Relaxed structures from a DFT study of interstitial Cr in MgZn3Se4 (P-43m)

They can include metastable forms and reference structures, such as a clean host or a free molecule. Learned potentials proposed many of the starting structures, and made any amorphous part.

A periodic cell (CrMg6Se24Zn18, charge +4, atomic moments summing to 1.9 μB), relaxed in r2SCAN:
49
Lattice="-5.7376 -5.7376 5.7376 -5.7376 5.7376 5.7376 -5.7376 0 -11.4751" pbc="T T T"
Se -7.208 1.414 -7.235
Zn -8.606 -2.653 -5.737
Mg -5.733 0.008 -5.718
Zn -8.607 2.664 -5.747
Se -9.929 -4.377 -4.366
Se -7.162 -1.472 -4.263
Se -10 1.416 -4.251
Zn -11.208 3.135 -3.131
Zn -8.52 -0.007 -2.881
Zn -2.895 -0.026 -2.864
Zn -11.737 -2.6 -2.611
Zn -5.43 2.599 -2.614
Se -7.158 -4.23 -1.456
Se -9.914 -1.528 -1.531
Se -4.279 -1.452 -1.475
Se -7.21 1.494 -1.478
Se -15.672 -1.371 -1.367
Se -13.018 1.365 -1.38
Se -9.996 4.265 -1.433
Zn -8.544 -2.874 0.043
Cr -14.343 0.005 -0.007
Mg -11.175 -0.005 -0.007
Mg -5.739 -0.009 -0.004
Mg -0.299 -0.005 0.003
Zn -8.572 2.868 0.025
Se -9.974 -4.279 1.426
Se -13.021 -1.372 1.361
Se -7.197 -1.451 1.469
Se -1.558 -1.532 1.527
Se -9.945 1.504 1.507
Se -4.258 1.487 1.467
Se -7.215 4.305 1.462
Zn -6.035 2.595 2.604
Zn -5.777 -2.861 2.857
Zn -8.579 -0.026 2.861
Zn -2.951 -0.013 2.876
Zn -11.435 2.874 2.874
Zn -14.307 0.027 3.092
Se -7.264 -4.233 4.225
Se -4.31 -1.475 4.26
Se -9.996 -1.431 4.275
Se -7.234 1.46 4.304
Zn -8.638 -2.87 5.706
Mg -11.475 -0.001 5.738
Mg -5.741 0.007 5.711
Zn -8.667 2.864 5.686
Se -7.215 -1.473 7.165
Se -10.051 1.509 7.189
Zn -8.64 0.028 8.378

A periodic cell (CrMg6Se24Zn18, charge +2, atomic moments summing to 3.4 μB), relaxed in r2SCAN:
49
Lattice="-5.7376 -5.7376 5.7376 -5.7376 5.7376 5.7376 -5.7376 0 -11.4751" pbc="T T T"
Se -7.243 -1.5 -9.92
Se -7.263 1.481 -7.157
Zn -8.895 -2.786 -5.86
Mg -5.789 0.001 -5.722
Zn -8.678 2.914 -5.742
Se -10.117 -4.304 -4.272
Se -7.228 -1.606 -4.288
Se -10.015 1.484 -4.237
Zn -11.6 -2.882 -2.876
Zn -8.609 -0.004 -2.89
Zn -2.85 0.052 -2.903
Zn -11.516 2.834 -2.824
Se -9.941 -1.586 -1.602
Se -7.194 1.479 -1.547
Se -4.191 -1.391 -1.415
Se -10.086 4.183 -1.369
Se -12.994 1.436 -1.305
Mg -11.264 -0.141 -0.153
Zn -8.604 -2.892 -0.031
Mg -0.117 -0.059 -0.012
Mg -5.754 0.042 -0.008
Zn -8.535 2.837 -0.004
Se -10.034 -4.251 1.431
Se -7.218 -1.487 1.4
Se -9.985 1.431 1.437
Se -7.22 4.289 1.444
Se -12.96 -1.306 1.452
Cr -12.986 1.456 1.455
Se -4.285 1.491 1.461
Zn -5.794 -2.892 2.825
Zn -5.766 2.866 2.845
Zn -11.445 -2.815 2.862
Zn -8.565 -0.047 2.867
Zn -2.91 0.036 2.869
Zn -11.227 2.963 2.942
Zn -14.591 -0.125 2.975
Se -12.923 1.447 4.135
Se -4.406 -1.389 4.21
Se -7.244 1.493 4.247
Se -7.23 -4.243 4.271
Se -9.99 -1.46 4.253
Se -4.341 4.263 4.282
Zn -8.625 -2.858 5.745
Mg -11.451 -0.019 5.719
Mg -5.804 0.064 5.766
Zn -8.597 2.851 5.776
Se -7.249 -1.433 7.23
Se -10.019 1.466 7.22
Zn -8.689 -0.04 8.639

A periodic cell (CrMg6Se24Zn18, atomic moments summing to 3.3 μB), relaxed in r2SCAN with forces of up to 0.11 eV/Å left:
49
Lattice="-5.7376 -5.7376 5.7376 -5.7376 5.7376 5.7376 -5.7376 0 -11.4751" pbc="T T T"
Se -7.162 1.41 -7.277
Zn -8.6 -2.801 -5.93
Mg -5.671 -0.05 -5.814
Zn -8.563 2.781 -5.801
Se -10.274 -4 -4.622
Se -7.187 -1.504 -4.282
Se -9.988 1.409 -4.322
Se -12.885 4.225 -4.29
Zn -2.76 0.009 -2.96
Cr -8.555 -3.592 -2.909
Zn -11.593 -2.823 -2.941
Zn -8.591 0.008 -2.888
Zn -11.468 2.756 -2.904
Zn -5.691 2.795 -2.919
Se -10 -1.488 -1.5
Se -4.121 -1.387 -1.494
Se -12.944 1.407 -1.481
Se -7.154 1.408 -1.496
Se -10.048 4.03 -1.412
Se -6.852 -3.971 -1.173
Mg -11.505 -0.041 0.04
Mg -5.689 -0.038 -0.028
Zn -8.561 2.74 0.004
Zn -8.562 -2.789 0.111
Se -9.955 -4.316 1.41
Se -12.901 -1.641 1.409
Se -4.234 1.466 1.401
Se -7.165 4.199 1.42
Se -7.18 -1.378 1.527
Se -9.985 1.406 1.49
Zn -5.702 -2.838 2.83
Zn -2.816 0.009 2.753
Zn -5.701 2.823 2.837
Zn -14.362 -0.27 2.913
Zn -8.594 0.008 2.934
Zn -11.28 2.934 2.873
Se -4.239 -1.377 4.147
Se -7.163 -4.265 4.191
Se -9.999 -1.516 4.232
Se -4.241 4.207 4.241
Se -7.182 1.482 4.274
Mg -5.759 5.661 5.641
Zn -8.573 -2.902 5.671
Mg -5.731 -0.034 5.697
Zn -8.584 2.867 5.731
Mg -11.391 -0.071 5.765
Se -7.281 -1.413 7.154
Se -9.98 1.478 7.206
Zn -8.638 0.002 8.603

A periodic cell (CrMg6Se24Zn18, charge -2, atomic moments summing to 2.1 μB), relaxed in r2SCAN with forces of up to 0.11 eV/Å left:
49
Lattice="-5.7376 -5.7376 5.7376 -5.7376 5.7376 5.7376 -5.7376 0 -11.4751" pbc="T T T"
Se -7.302 1.48 -7.35
Mg -5.941 0.128 -5.753
Zn -9.353 3.377 -5.086
Se -10.135 -3.878 -4.707
Se -7.212 -1.464 -4.299
Se -10.163 1.348 -4.18
Zn -9.402 5.067 -3.164
Zn -2.77 0.113 -2.982
Zn -11.494 -2.986 -2.913
Zn -5.588 -2.533 -2.914
Zn -8.515 -0.046 -2.915
Zn -11.672 2.69 -2.759
Se -10.012 -1.393 -1.555
Se -4.099 -1.288 -1.48
Se -7.199 1.564 -1.548
Se -13.182 1.362 -1.45
Se -6.952 -3.875 -1.282
Se -10.299 4.074 -1.243
Mg -5.736 0.08 -0.084
Zn -8.682 -2.686 -0.009
Mg -11.429 0.159 -0.028
Zn -8.562 2.884 -0.008
Cr -14.253 0.003 0.474
Se -12.604 -1.911 0.854
Se -4.259 1.533 1.345
Se -9.958 -4.266 1.364
Se -7.19 -1.357 1.425
Se -7.163 4.333 1.366
Se -9.94 1.559 1.509
Zn -13.366 1.132 2.319
Zn -11.444 -2.822 2.755
Zn -5.643 -2.735 2.821
Zn -2.875 0.003 2.779
Zn -8.547 0.073 2.843
Zn -5.725 2.88 2.762
Se -7.167 -4.188 4.15
Se -10.004 -1.412 4.161
Se -4.175 -1.439 4.153
Se -7.156 1.521 4.225
Zn -8.59 -2.834 5.62
Mg -5.666 -0.071 5.572
Mg -5.775 -5.698 5.723
Mg -11.424 0.055 5.65
Zn -8.569 2.897 5.69
Se -7.19 -1.472 7.062
Se -9.989 1.511 7.11
Se -7.179 4.22 7.171
Zn -8.561 -0.036 8.421
Se -10.064 -1.39 9.87

A periodic cell (CrMg6Se24Zn18, charge -2, atomic moments summing to 3.3 μB), relaxed in r2SCAN with forces of up to 0.11 eV/Å left:
49
Lattice="-5.7376 -5.7376 5.7376 -5.7376 5.7376 5.7376 -5.7376 0 -11.4751" pbc="T T T"
Se -7.315 1.546 -7.302
Mg -5.942 0.116 -5.78
Zn -9.284 3.514 -5.234
Se -10.221 -3.773 -4.788
Se -7.208 -1.499 -4.359
Se -10.103 1.414 -4.262
Zn -9.762 5.002 -3.375
Zn -11.536 -2.995 -2.954
Zn -5.603 -2.58 -2.994
Zn -8.507 -0.036 -3.025
Zn -2.77 0.11 -2.997
Zn -11.68 2.708 -2.868
Se -9.886 -1.526 -1.659
Se -7.203 1.54 -1.594
Se -4.11 -1.314 -1.539
Se -13.065 1.32 -1.445
Se -10.342 4.06 -1.285
Se -6.742 -3.773 -1.09
Mg -11.23 0.046 -0.268
Mg -5.736 0.049 -0.127
Zn -8.606 2.846 -0.072
Zn -8.637 -2.68 0.061
Cr -14.082 0.373 0.724
Se -12.569 -1.676 0.977
Se -4.265 1.507 1.302
Se -7.214 4.299 1.315
Se -9.975 -4.262 1.35
Se -9.993 1.5 1.443
Se -7.184 -1.313 1.47
Zn -5.774 2.829 2.691
Zn -11.424 -2.819 2.763
Zn -2.877 0.055 2.795
Zn -5.635 -2.721 2.851
Zn -8.588 0.091 2.858
Zn -13.746 0.742 3.148
Se -7.153 -4.209 4.134
Se -9.998 -1.425 4.185
Se -4.155 -1.412 4.157
Se -7.174 1.516 4.223
Zn -8.56 -2.858 5.616
Mg -5.66 -0.062 5.588
Zn -8.582 2.902 5.683
Mg -11.334 0.022 5.769
Se -7.213 -1.448 7.073
Se -7.217 4.269 7.149
Se -9.923 1.524 7.199
Zn -8.567 -0.068 8.51
Se -10.132 -1.459 9.774
Mg -11.433 0.008 11.431

A periodic cell (CrMg6Se24Zn18, charge -4), relaxed in r2SCAN with forces of up to 0.16 eV/Å left:
49
Lattice="-5.7376 -5.7376 5.7376 -5.7376 5.7376 5.7376 -5.7376 0 -11.4751" pbc="T T T"
Se -7.09 -1.305 -9.986
Se -7.281 1.398 -7.179
Zn -8.635 2.913 -5.801
Mg -11.423 -0.161 -5.714
Mg -5.924 -0.193 -5.653
Se -10.536 -3.373 -4.864
Se -10.083 1.58 -4.34
Se -4.373 1.326 -4.244
Se -7.337 -1.39 -4.064
Cr -8.618 -3.344 -2.868
Zn -8.607 0.264 -2.861
Zn -2.803 0.089 -2.806
Zn -11.52 2.884 -2.849
Zn -10.912 -3.847 -2.462
Se -9.883 -1.384 -1.643
Se -4.088 -1.356 -1.462
Se -12.853 1.325 -1.499
Se -7.131 1.583 -1.393
Se -10.06 4.137 -1.376
Se -6.661 -3.393 -0.901
Zn -9.072 -3.929 -0.609
Mg -11.323 -0.195 -0.067
Mg -5.769 -0.144 -0.028
Zn -8.587 2.88 0.081
Zn -13.889 1.753 0.625
Se -4.353 1.591 1.346
Se -12.923 -1.576 1.42
Se -7.172 4.387 1.44
Se -9.941 1.377 1.457
Se -7.309 -1.32 1.567
Zn -12.069 1.848 2.448
Zn -2.97 0.135 2.714
Zn -11.435 -2.849 2.844
Zn -5.724 -2.561 2.854
Zn -14.422 0.05 2.918
Zn -5.736 2.94 2.864
Zn -8.482 0.121 3.006
Se -4.151 -1.308 4.142
Se -7.238 -4.067 4.178
Se -10.104 -1.307 4.237
Se -7.107 1.579 4.384
Mg -5.751 -5.475 5.709
Zn -8.662 -2.695 5.681
Mg -11.458 0.248 5.76
Zn -8.534 3.047 5.772
Se -7.379 -1.366 7.19
Se -9.956 1.662 7.272
Zn -8.669 0.077 8.528
Se -10.049 -1.344 10.025

A periodic cell (CrMg6Se24Zn18, charge -4, atomic moments summing to 2 μB), relaxed in r2SCAN with forces of up to 0.26 eV/Å left:
49
Lattice="-5.7376 -5.7376 5.7376 -5.7376 5.7376 5.7376 -5.7376 0 -11.4751" pbc="T T T"
Zn -8.498 -0.034 -8.496
Se -7.437 1.536 -6.956
Zn -9.366 -3.788 -6.238
Mg -5.76 0.02 -5.786
Mg -11.494 -0.191 -5.618
Zn -9.02 3.077 -5.387
Se -7.14 -1.423 -4.268
Se -12.88 4.233 -4.2
Se -10.099 1.295 -4.118
Se -10.466 -3.884 -3.933
Zn -5.725 -2.78 -2.878
Zn -8.481 -0.072 -2.852
Zn -2.709 -0.009 -2.924
Zn -11.499 2.748 -2.736
Zn -11.881 -2.579 -2.558
Se -7.188 -4.24 -1.619
Se -4.138 -1.418 -1.502
Se -7.099 1.512 -1.52
Se -9.989 4.323 -1.546
Se -9.929 -1.386 -1.367
Se -12.579 1.671 -0.91
Cr -14.085 -0.392 -0.407
Zn -8.521 2.992 -0.151
Zn -8.478 -2.898 -0.121
Mg -5.676 -0.012 -0.069
Mg -16.968 0.033 0.117
Mg -11.015 0.157 0.235
Se -7.092 4.299 1.327
Se -9.844 -4.339 1.369
Se -7.202 -1.406 1.42
Se -4.16 1.346 1.403
Se -12.483 -1.218 1.635
Se -9.679 1.711 1.621
Zn -14.989 -0.452 1.962
Zn -11.288 -2.939 2.738
Zn -5.784 2.649 2.658
Zn -5.772 -2.803 2.832
Zn -8.556 -0.012 2.932
Se -4.655 4.078 4.113
Se -7.13 -4.287 4.271
Se -9.916 -1.527 4.282
Se -4.276 -1.522 4.271
Se -7.134 1.372 4.326
Mg -11.457 0.076 5.543
Zn -8.49 2.92 5.716
Zn -8.456 -2.857 5.78
Se -10.11 1.621 7.035
Se -7.501 -1.264 7.335
Zn -9.033 0.329 8.82

A periodic cell (CrMg6Se24Zn18, charge -4, atomic moments summing to 3.3 μB), relaxed in r2SCAN with forces of up to 0.11 eV/Å left:
49
Lattice="-5.7376 -5.7376 5.7376 -5.7376 5.7376 5.7376 -5.7376 0 -11.4751" pbc="T T T"
Se -7.204 -1.36 -9.994
Se -9.957 -1.439 -7.238
Se -7.451 1.409 -7.245
Zn -8.63 2.93 -5.784
Mg -11.427 -0.093 -5.709
Mg -5.811 0.091 -5.733
Se -10.403 -3.687 -4.702
Se -10.081 1.62 -4.337
Se -7.265 -1.2 -4.193
Se -4.299 1.366 -4.064
Cr -8.615 -3.065 -2.874
Zn -8.603 0.312 -2.863
Zn -11.51 2.93 -2.866
Zn -2.831 -0.023 -2.703
Zn -10.981 -3.74 -2.252
Se -12.922 1.37 -1.668
Se -4.223 -1.47 -1.456
Se -9.953 -1.19 -1.539
Se -7.128 1.627 -1.399
Se -10.058 4.212 -1.388
Se -6.835 -3.718 -1.052
Zn -9.298 -3.798 -0.544
Mg -5.785 -0.091 -0.031
Mg -11.409 0.094 0.005
Zn -8.579 2.926 0.052
Zn -13.684 1.853 0.568
Se -4.358 1.553 1.348
Se -12.9 -1.522 1.404
Se -7.263 -1.444 1.484
Se -9.769 1.419 1.514
Se -7.171 4.358 1.49
Zn -11.971 2.043 2.24
Zn -3.096 0.027 2.768
Zn -11.438 -2.798 2.866
Zn -5.738 -2.656 2.862
Zn -14.358 0.152 2.889
Zn -5.727 2.899 2.865
Zn -8.374 0.029 2.957
Se -7.21 -4.172 4.229
Se -10.002 -1.352 4.251
Se -7.107 1.552 4.377
Mg -5.77 -5.637 5.717
Zn -8.592 -2.767 5.708
Mg -11.444 0.093 5.754
Zn -8.616 2.962 5.758
Se -7.257 -1.464 7.19
Se -10.005 1.563 7.235
Zn -8.642 -0.014 8.436
Se -10.035 -1.374 9.985

A periodic cell (CrMg6Se24Zn18, charge -3, atomic moments summing to 4 μB), relaxed in r2SCAN with forces of up to 0.17 eV/Å left:
49
Lattice="-5.7376 -5.7376 5.7376 -5.7376 5.7376 5.7376 -5.7376 0 -11.4751" pbc="T T T"
Se -7.462 1.619 -7.199
Mg -6.018 0.179 -5.756
Zn -9.15 3.733 -5.002
Se -7.3 -1.482 -4.43
Se -10.343 -4.015 -4.309
Se -10.104 1.488 -4.23
Zn -9.981 5.217 -3.324
Zn -5.592 -2.609 -3.172
Zn -8.544 -0.035 -3.047
Zn -2.755 0.058 -2.959
Zn -11.711 -2.781 -2.776
Zn -11.775 2.658 -2.825
Se -7.005 -4.029 -1.724
Se -7.092 1.444 -1.679
Se -9.937 -1.446 -1.628
Se -4.164 -1.377 -1.577
Se -13.183 1.352 -1.361
Se -10.579 4.103 -1.271
Zn -8.236 3.424 -0.577
Mg -11.156 0.254 -0.289
Zn -8.519 -2.822 -0.211
Mg -5.707 0.021 -0.128
Se -12.388 -1.539 1.03
Se -9.856 -4.327 1.246
Se -7.198 -1.419 1.341
Cr -13.679 0.813 1.279
Se -4.258 1.506 1.335
Se -9.772 1.693 1.256
Se -1.541 -1.48 1.417
Se -7.082 4.324 1.451
Zn -11.253 -2.932 2.711
Zn -8.619 0.108 2.685
Zn -5.676 -2.728 2.8
Zn -5.715 2.826 2.814
Zn -2.911 0.029 2.876
Zn -13.279 -0.854 3.368
Se -9.934 -1.408 4.134
Se -7.187 -4.17 4.182
Se -4.235 -1.471 4.21
Se -7.199 1.46 4.207
Se -4.372 4.295 4.188
Mg -11.547 0.032 5.532
Mg -5.655 -0.012 5.643
Mg -5.774 -5.704 5.696
Zn -8.574 -2.782 5.668
Zn -8.62 2.874 5.651
Se -7.27 -1.341 7.136
Se -10.075 1.5 7.076
Zn -8.718 0.018 8.553

A periodic cell (CrMg6Se24Zn18, charge -1, atomic moments summing to 2.7 μB), relaxed in r2SCAN with forces of up to 0.16 eV/Å left:
49
Lattice="-5.7376 -5.7376 5.7376 -5.7376 5.7376 5.7376 -5.7376 0 -11.4751" pbc="T T T"
Se -7.155 1.461 -7.267
Zn -8.619 -2.847 -5.913
Mg -5.743 -0.114 -5.804
Zn -8.545 2.845 -5.799
Se -10.159 -4.091 -4.494
Se -9.974 1.459 -4.361
Se -7.214 -1.543 -4.275
Se -12.88 4.251 -4.264
Se -4.357 1.27 -4.156
Zn -11.512 -2.753 -2.93
Zn -2.679 0.018 -2.894
Zn -8.596 0.08 -2.889
Zn -11.465 2.753 -2.906
Zn -5.725 2.852 -2.886
Cr -8.44 -3.415 -2.793
Se -9.992 -1.4 -1.565
Se -4.059 -1.359 -1.467
Se -12.92 1.405 -1.468
Se -7.131 1.414 -1.469
Se -10.038 4.037 -1.429
Se -6.713 -3.663 -1.027
Zn -9.324 -3.945 -0.621
Mg -11.448 -0.06 0.038
Mg -5.754 -0.149 0.026
Zn -8.547 2.749 0.012
Se -12.93 -1.556 1.447
Se -4.255 1.444 1.389
Se -7.133 4.259 1.386
Se -7.278 -1.47 1.498
Se -9.948 1.414 1.484
Zn -5.733 -2.766 2.777
Zn -2.82 0.049 2.784
Zn -5.68 2.853 2.803
Zn -8.479 0 2.904
Zn -11.201 2.94 2.86
Zn -14.324 -0.093 3.066
Se -7.112 -4.226 4.239
Se -9.99 -1.471 4.225
Se -4.223 -1.39 4.168
Se -7.144 1.526 4.276
Zn -8.613 -2.895 5.664
Mg -11.398 0.037 5.682
Mg -5.718 -0.02 5.687
Zn -8.57 2.872 5.749
Mg -5.733 5.681 5.673
Se -7.268 -1.428 7.123
Se -9.951 1.487 7.229
Zn -8.604 0.005 8.584
Se -9.97 -1.493 9.964

A periodic cell (CrMg6Se24Zn18, charge -1, atomic moments summing to 3.9 μB), relaxed in r2SCAN with forces of up to 0.21 eV/Å left:
49
Lattice="-5.7376 -5.7376 5.7376 -5.7376 5.7376 5.7376 -5.7376 0 -11.4751" pbc="T T T"
Zn -8.559 0.038 -8.627
Se -9.939 -1.439 -7.256
Se -7.181 1.514 -7.228
Zn -8.544 -2.871 -5.888
Mg -5.529 0.053 -5.911
Zn -8.543 2.909 -5.684
Se -10.132 -4.201 -4.474
Se -7.098 -1.394 -4.398
Se -9.96 1.391 -4.337
Se -12.893 4.239 -4.236
Cr -8.133 -3.356 -3.094
Zn -11.544 -2.803 -2.971
Zn -2.726 0.107 -2.952
Zn -8.577 -0.042 -2.887
Zn -11.537 2.627 -2.942
Zn -5.81 2.916 -2.875
Se -9.997 -1.549 -1.529
Se -4.03 -1.326 -1.499
Se -12.943 1.301 -1.454
Se -7.138 1.367 -1.486
Se -10.158 3.856 -1.408
Se -6.628 -3.642 -1.066
Zn -9.109 -3.914 -0.712
Mg -5.73 -0.152 0.021
Zn -8.521 2.71 -0.003
Mg -11.461 -0.133 0.093
Se -4.244 1.431 1.408
Se -7.167 4.272 1.374
Se -10.045 -4.254 1.543
Se -7.24 -1.455 1.52
Se -9.929 1.386 1.48
Se -13.093 -1.362 1.637
Zn -5.71 -2.766 2.795
Zn -5.719 2.836 2.788
Zn -11.144 3.026 2.771
Zn -8.49 -0.024 2.929
Zn -14.875 0.071 3.313
Se -7.11 -4.22 4.231
Se -4.261 4.197 4.236
Se -10.007 -1.475 4.252
Se -7.152 1.513 4.283
Mg -5.772 5.648 5.643
Zn -8.618 -2.908 5.659
Mg -11.397 0.043 5.699
Mg -5.717 -0.035 5.678
Zn -8.569 2.885 5.739
Se -7.268 -1.444 7.115
Se -9.941 1.489 7.237
Zn -8.646 -0.044 8.587

A periodic cell (CrMg6Se24Zn18, charge +1, atomic moments summing to 4.1 μB), relaxed in r2SCAN:
49
Lattice="-5.7376 -5.7376 5.7376 -5.7376 5.7376 5.7376 -5.7376 0 -11.4751" pbc="T T T"
Se -7.223 -1.479 -9.988
Se -7.23 1.474 -7.222
Zn -8.765 -2.739 -5.879
Zn -8.64 2.863 -5.759
Mg -5.762 0.041 -5.743
Se -10.037 -4.295 -4.288
Se -7.222 -1.452 -4.285
Se -10.035 1.476 -4.276
Zn -11.523 -2.883 -2.904
Zn -8.624 0.028 -2.89
Zn -2.845 0.029 -2.885
Zn -11.527 2.83 -2.874
Zn -5.738 2.859 -2.865
Zn -5.614 -2.758 -2.757
Se -9.962 -1.542 -1.556
Se -7.21 -4.294 -1.466
Se -7.238 1.478 -1.482
Se -4.227 -1.396 -1.412
Se -12.983 1.444 -1.428
Se -10.089 4.199 -1.41
Mg -11.391 -0.127 -0.121
Zn -8.615 -2.876 0.006
Mg -5.777 0.035 0.012
Zn -8.618 2.84 0.026
Se -12.949 -1.469 1.448
Se -7.235 -1.464 1.449
Se -10.014 -4.267 1.463
Se -10.071 1.442 1.464
Cr -13.051 1.549 1.528
Se -4.291 1.486 1.46
Se -7.236 4.261 1.467
Zn -5.779 -2.885 2.827
Zn -2.878 0.027 2.828
Zn -8.636 -0.029 2.873
Zn -5.763 2.861 2.862
Zn -14.449 -0.177 2.97
Se -4.364 -1.391 4.193
Se -7.259 1.481 4.247
Se -7.206 -4.255 4.268
Se -10.021 -1.483 4.268
Se -4.303 4.252 4.262
Zn -8.622 -2.877 5.731
Mg -5.802 0.038 5.738
Mg -5.775 5.705 5.716
Mg -11.468 -0.031 5.754
Zn -8.61 2.857 5.762
Se -7.231 -1.467 7.195
Se -10.016 1.462 7.212
Zn -8.644 -0.036 8.608

A periodic cell (CrMg6Se24Zn18, charge +3, atomic moments summing to 2.7 μB), relaxed in r2SCAN:
49
Lattice="-5.7376 -5.7376 5.7376 -5.7376 5.7376 5.7376 -5.7376 0 -11.4751" pbc="T T T"
Se -7.339 1.609 -7.373
Se -9.951 -1.455 -7.201
Mg -5.959 0.189 -5.982
Zn -8.584 -2.933 -5.812
Zn -8.67 2.924 -5.786
Mg -11.424 0.003 -5.735
Se -7.021 -1.494 -4.31
Se -4.273 1.273 -4.309
Se -9.967 1.493 -4.26
Se -9.954 -4.243 -4.24
Zn -11.484 -2.805 -2.947
Zn -8.608 -0.035 -2.911
Zn -11.542 2.798 -2.895
Zn -5.745 2.855 -2.921
Zn -2.682 0.188 -2.698
Se -4.218 -1.515 -1.623
Se -7.101 1.347 -1.577
Se -9.983 -1.484 -1.486
Se -12.955 1.418 -1.504
Se -7.273 -4.385 -1.384
Se -10.033 4.245 -1.319
Zn -8.438 2.679 -0.213
Zn -8.607 -2.873 -0.019
Mg -5.718 -0.086 -0.019
Mg -17.16 0.006 0.037
Mg -11.486 -0.007 -0.041
Se -12.947 -1.487 1.449
Se -4.313 1.466 1.388
Se -9.994 1.575 1.448
Cr -10.002 4.268 1.436
Se -7.229 -1.501 1.456
Se -7.34 4.231 1.465
Zn -14.34 -0.036 2.846
Zn -2.919 -0.005 2.793
Zn -5.675 -2.831 2.855
Zn -8.566 -0.022 2.892
Zn -5.725 2.777 2.894
Zn -11.645 2.685 3.017
Se -10.026 -1.497 4.198
Se -7.183 1.421 4.255
Se -7.104 -4.157 4.36
Mg -11.444 -0.062 5.746
Zn -8.629 -2.814 5.753
Zn -8.504 2.781 5.751
Se -7.215 -1.419 7.161
Se -10.022 1.482 7.162
Se -7.196 4.272 7.193
Zn -8.635 -0.013 8.56
Se -10.071 -1.446 9.943

A periodic cell (CrMg6Se24Zn18, charge +3, atomic moments summing to 2.7 μB), relaxed in r2SCAN:
49
Lattice="-5.7376 -5.7376 5.7376 -5.7376 5.7376 5.7376 -5.7376 0 -11.4751" pbc="T T T"
Zn -8.578 0.023 -8.607
Se -9.856 -1.589 -7.317
Se -7.204 1.493 -7.221
Se -10.083 4.189 -7.082
Mg -11.256 -0.197 -5.911
Mg -11.475 -5.715 -5.684
Zn -8.579 -2.887 -5.7
Mg -5.744 0.071 -5.678
Zn -8.583 2.857 -5.702
Se -7.218 -1.462 -4.283
Se -12.908 -1.307 -4.251
Se -12.921 4.12 -4.26
Se -9.986 -4.264 -4.244
Se -10.164 1.448 -4.234
Cr -12.913 1.462 -4.249
Zn -5.76 -2.878 -2.88
Zn -2.837 0.052 -2.874
Zn -5.745 2.857 -2.868
Zn -11.395 -2.845 -2.807
Zn -8.599 -0.076 -2.798
Zn -14.464 -0.193 -2.662
Zn -11.247 3.07 -2.67
Se -12.879 1.447 -1.565
Se -4.357 -1.349 -1.542
Se -7.252 1.49 -1.491
Se -7.146 -4.249 -1.412
Se -9.971 -1.49 -1.406
Se -9.892 4.383 -1.321
Mg -5.774 0.079 0.02
Zn -8.56 -2.877 0.051
Mg -11.415 -0.043 0.059
Zn -8.547 2.852 0.076
Se -9.98 -4.233 1.5
Se -12.969 -1.471 1.487
Se -7.16 -1.446 1.51
Se -9.975 1.475 1.519
Se -4.221 1.49 1.491
Se -7.164 4.255 1.558
Zn -5.746 -2.872 2.879
Zn -8.646 -0.066 2.893
Zn -14.275 0.046 2.91
Zn -5.716 2.842 2.897
Se -7.174 -4.249 4.314
Se -10.026 -1.485 4.277
Se -7.206 1.44 4.466
Zn -8.798 3.021 5.549
Zn -8.62 -2.821 5.71
Mg -11.461 -0.052 5.755
Se -9.857 1.438 7.221

A periodic cell (CrMg6Se24Zn18, charge +1, atomic moments summing to 3.9 μB), relaxed in r2SCAN:
49
Lattice="-5.7376 -5.7376 5.7376 -5.7376 5.7376 5.7376 -5.7376 0 -11.4751" pbc="T T T"
Zn -8.606 0 -8.578
Se -7.21 1.48 -7.235
Zn -8.605 -2.87 -5.762
Mg -5.756 0.011 -5.761
Zn -8.602 2.862 -5.752
Se -9.987 -4.247 -4.273
Se -7.233 -1.45 -4.306
Se -10.011 1.461 -4.304
Se -12.886 4.24 -4.263
Zn -11.475 -2.869 -2.891
Zn -8.632 -0.009 -2.892
Zn -2.912 0.005 -2.941
Zn -5.77 2.87 -2.891
Zn -11.394 2.784 -2.807
Se -7.236 -4.277 -1.474
Se -10.024 -1.462 -1.491
Se -4.369 -1.494 -1.518
Se -12.96 1.463 -1.491
Se -7.261 1.493 -1.505
Se -10.017 4.286 -1.479
Zn -8.643 -2.873 -0.033
Mg -17.102 0.01 -0.02
Mg -11.495 -0.007 -0.019
Mg -5.889 0.014 -0.015
Cr -2.888 -0.017 -0.024
Zn -8.641 2.873 -0.017
Se -12.962 -1.467 1.448
Se -10.031 1.47 1.449
Se -7.241 4.277 1.446
Se -10.039 -4.254 1.45
Se -7.263 -1.484 1.469
Se -4.342 1.504 1.475
Zn -5.671 -2.79 2.779
Zn -14.35 -0.01 2.848
Zn -11.597 2.796 2.766
Zn -8.657 -0.004 2.856
Zn -5.833 2.946 2.923
Se -7.166 -4.235 4.221
Se -10.046 -1.467 4.25
Se -7.238 1.461 4.246
Se -4.271 -1.461 4.257
Zn -8.62 -2.799 5.713
Mg -11.498 0.005 5.724
Mg -5.754 0.006 5.715
Zn -8.624 2.826 5.713
Se -7.205 -1.468 7.186
Se -10.012 1.463 7.185
Zn -8.603 -0.006 8.575
Se -9.987 -1.482 9.97
